First-principles data

alpha-aluminum(III) oxide in R-3c, aluminum vacancy complexed with oxygen-site nitrogen (V_Al–N_O), charge -1, spin 1/2, about C1 symmetry, nucleus: Al with 5 O at 1.76 to 2.10 Å and 1 N at 2.01 Å, 2.01 Å from the atom with the most spin / PBEsol on HSE06 geometries / ²⁷Al nuclear quadrupole coupling constant (NQCC): 5.80 MHz / ∫(ρ↑ − ρ↓) dV over the atom's Voronoi cell: -0.003 electrons